Calculated properties

Ca3Ga4Se4S5 [P-3m1]
functional: r2SCAN+rVV10
average volume per atom: 24 Å3/atom

cesium copper magnesium telluride (CsCuMgTe2) [Cccm, orthorhombic]
functional: r2SCAN+rVV10
average volume per atom: 31 Å3/atom

niobium cadmium antimonide (Nb6CdSb) [Pm-3, cubic]
functional: r2SCAN
average volume per atom: 18 Å3/atom

SbOF3 [P4_2/mnm, tetragonal]
functional: r2SCAN+D4
average volume per atom: 13 Å3/atom